Computed values

Within DFT-LDA, Fe(Pb) in rhombohedral PbCdTe2 (R-3m, rhombohedral) (1 of 7 replaced) is found to have an electronic density of states near the Fermi level (within about 0.4 eV) of 0.319 states/eV per atom, a spin polarization around the Fermi energy of -29.38 %, a total magnetic moment per cell of 3.987 μB and a max. atomic spin moment ms of 3.046 μB.
Within GGA-PBEsol, P substituting for C in Nb3CN2 (P-6m2) (1 in 4) (remark: doubtful: the average over energy may be far from the value at the Fermi level itself, and can even change the other way) is found to have an electronic density of states near the Fermi level (within about 0.4 eV) of 0.370 states/eV per atom.
Within GGA-PBEsol, IrO2 (Pa-3) (remark: doubtful) is found to have an electronic density of states near the Fermi level (within about 0.4 eV) of 0.607 states/eV per atom.
Neutral V(Ti) in monoclinic NiTi (24-atom supercell at -1.5% (010) epitaxial strain) was studied in GGA-PBE, where its electronic density of states near the Fermi level (within about 0.4 eV) equals 0.990 states/eV per atom.